First-principles data

* Cr2Ru3Ir3 (Fmmm): r2SCAN meta-GGA (remark: doubtful) mean Ru–neighbor distance (12 nearest neighbors) 2.683 Å
* Ti2CoRuPt2Al2 (C222): r2SCAN meta-GGA mean Ru–neighbor distance (12 nearest neighbors) 2.752 Å
* IrRu (C2/m): r2SCAN meta-GGA mean Ru–neighbor distance (12 nearest neighbors) 2.695 Å, mean Ir–neighbor distance (12 nearest neighbors) 2.697 Å
* FeRu3Pt8 (C2/m): DFT (PBEsol) (remark: not the ground state) mean Ru–neighbor distance (12 nearest neighbors) 2.690 Å, mean Fe–neighbor distance (12 nearest neighbors) 2.689 Å